DFT results

Within GGA-PBE, hexagonal WN in P-6m2 (-1.5% uniaxial strain along [11-20]) is found to have an average lateral strain of 0.379 %. Within GGA-PBEsol, HfZr4N5 in I4/m (-1.5% uniaxial strain along [001]) is found to have an average lateral strain of 0.221 %. NiCoO2 in R-3m (+1.5% uniaxial strain along [0001]) was studied in GGA-PBEsol, where its average lateral strain equals -0.680 %. GaInY2O6 in P-6m2 (-2% uniaxial strain along [1-100]) was studied in GGA-PBEsol, where its average lateral strain equals 0.716 %. In4Ag3Au in P3m1 (+2.4% uniaxial strain along [0001]) was studied in GGA-PBEsol, where its average lateral strain equals -1.119 %. Within GGA-PBE, SiGe in P3m1 (-0.5% uniaxial strain along [1-100]) is found to have an average lateral strain of 0.093 %. InCuO3 in R3m (-2.4% uniaxial strain along [0001]) was studied in GGA-PBEsol, where its average lateral strain equals 0.936 %. Within GGA-PBEsol, glaserite-type Cr2NaK3O8 (+1% uniaxial strain along [0001]) is found to have an average lateral strain of -0.188 %. Within GGA-PBE, layered hexagonal AlN (-1.2% uniaxial strain along [0001]) is found to have an average lateral strain of 0.306 %. Within GGA-PBEsol, SnHfGe2O8 in I-4 (+0.8% uniaxial strain along [001]) is found to have an average lateral strain of -0.180 %. PdO2 in I4_1/amd (-0.5% uniaxial strain along [001]) was studied in GGA-PBE, where its average lateral strain equals 0.078 %. TiZr2HfO8 in I-42m (+0.8% uniaxial strain along [001]) was studied in GGA-PBE, where its average lateral strain equals -0.131 %.